Sn2MgNa2S6 (C2/m) / ensemble Monte Carlo (on r2SCAN's valleys corrected by HSE06) / fall of the electrons' velocity between the field of its maximum and twice that field: 11 % / maximum drift velocity of electrons: 0.813 10⁷ cm/s / field at which electrons reach 90% of their maximum velocity: 320 kV/cm / electron mobility along the field by Monte Carlo: 44 cm²/(V s) / mean energy of electrons at 100 kV/cm: 0.047 eV / mean velocity of electrons over their first 50 nm at 100 kV/cm: 0.36 10⁷ cm/s
InZnAsTe (R3m) / ensemble Monte Carlo (on r2SCAN's valleys corrected by HSE06) / fall of the electrons' velocity between the field of its maximum and twice that field: 28 % / maximum drift velocity of electrons: 2.04 10⁷ cm/s / field at which electrons reach 90% of their maximum velocity: 4.4 kV/cm / electron mobility along the field by Monte Carlo: 5500 cm²/(V s) / field at the electrons' peak velocity: 6.3 kV/cm / mean velocity of electrons over their first 50 nm at 100 kV/cm: 5.61 10⁷ cm/s
cubic BAs (F-43m) / ensemble Monte Carlo (on r2SCAN's valleys corrected by HSE06) (remark: with couplings borrowed from higher states) / fall of the electrons' velocity between the field of its maximum and twice that field: 4 % / maximum drift velocity of electrons: 1.03 10⁷ cm/s / field at which electrons reach 90% of their maximum velocity: 33 kV/cm / electron mobility along the field by Monte Carlo: 1000 cm²/(V s) / mean energy of electrons at 100 kV/cm: 0.318 eV / mean velocity of electrons over their first 50 nm at 100 kV/cm: 1.45 10⁷ cm/s
InYSe3 (R3m) / ensemble Monte Carlo (on r2SCAN's valleys corrected by HSE06) / fall of the electrons' velocity between the field of its maximum and twice that field: 27 % / maximum drift velocity of electrons: 1.21 10⁷ cm/s / field at which electrons reach 90% of their maximum velocity: 39 kV/cm / electron mobility along the field by Monte Carlo: 350 cm²/(V s) / field at the electrons' peak velocity: 55 kV/cm / mean energy of electrons at 100 kV/cm: 0.535 eV